First-principles data

Formula, Symmetry, System, Theory, Result
Ba2MgAs2, #36, -, MACE-MPA-0 (machine-learned potential), volume 33.3 Å3/atom
TiMoSiC3, P3m1, "neutral C-on-Si antisite (site 1 of 2), 48-atom cell", r2SCAN+SOC, density of states N(E) averaged over approximately EF ± 0.4 eV 0.225 states/eV per atom
Tl5BiTe4, -, "(110)-oriented slab, film thickness ~9 Å, plane indexed on the ordered lattice, In replacing the outermost Tl atoms", r2SCAN, conduction band minimum below the vacuum level 3.74 eV
Mg2AgGaSe3S, #8, -, r2SCAN, formation energy per atom -1.04 eV per atom
Ti5In(10-10) surface, #189, film thickness 8.7 Å, HSE06, WF 2.99 eV
Tl2AlGaSe4, #121, -, MS0, hole effective mass (harmonic mean over directions) 0.606 m_e
Heusler NbCo2Al, -, "Hg_Al defect, 1 out of 8", r2SCAN, density of states N(E) averaged over approximately EF ± 0.4 eV 0.333 states/eV per atom; electron spin polarization in an energy window around EF 64.93 %; net spin magnetisation per cell 15 Bohr magnetons; largest single-site spin moment (m_max) 1.162 Bohr magnetons
SnSb3(10-11) surface, #166, film thickness 12.3 Å, r2SCAN, WF 4.33 eV